{"formula": "TaNbAsP", "sg": "Imm2", "xc": "DFT (PBEsol)", "a [Å]": 3.362, "lattice parameter b [Å]": 3.387, "lattice parameter c [Å]": 11.47, "mass density [g cm⁻³]": 9.659, "mean nearest-neighbour distance [Å]": 2.541, "minimum distance between any two atoms [Å]": 2.513}
{"formula": "iridium", "case": "slab cut parallel to the (111) plane, thickness ~11 Å, Pd replacing the outermost Ir atoms", "xc": "DFT (PBEsol)", "calculated band gap [eV]": 0.00}